DFT results

r2SCAN+rVV10 run on Ce₂K₃S₆Ti (space group C2/m, no. 12) finished: electron mass parallel to the c-axis = 2.4 mₑ, m_e*[010] = 3.8 mₑ, electron effective mass perpendicular to the bc plane = 5.2 mₑ
r2SCAN run on Ce₂N₆Sr₃U (space group C2/m, no. 12) finished: size of the spin moment per cerium atom with spin-orbit interaction included = 0.45 Bohr magnetons, size of the spin moment per uranium atom with spin-orbit interaction included = 0.82 Bohr magnetons
r2SCAN run on Al₂Hf₆Ni (space group P6̄2m, no. 189) finished: imaginary part of the dielectric constant due to interband transitions at 3 eV = 12, imaginary part of the dielectric constant due to interband transitions at 5 eV = 8.9
r2SCAN run on B2 GaRh (space group Pm3̄m, no. 221) finished: real part of the dielectric constant at a wavelength of 633 nm = 5.4, imaginary part of the dielectric constant at a wavelength of 633 nm = 13